DFT results

At the PBE+D4 level, the (11-20) surface of LiAlS2 in R3m (7.6 Å film) shows an ionization energy of 6.10 eV.
At the DFT-PBE level, Na$_3$Ag$_5$Se$_4$ in P$\bar{4}$3m shows a formation energy of -0.44 eV per atom.
At the rev-vdW-DF2 level, a sheet of GeSb$_2$Te$_4$ in R3m (number of layers: 2) (remark: doubtful) shows a work function of 5.29 eV.
According to LAK, the point defect V$_{\mathrm{Al}}^{×}$ in MnFe$_2$Al in Immm (32-atom supercell under +0.75% (100) biaxial strain ({110} of the parent cubic lattice)) (remark: doubtful: the moment doesn't fit the electron count, so bands are partly filled on this k-mesh) has a net spin moment of the cell of 32.73 μB and a largest spin moment on one atom of 3.527 μB.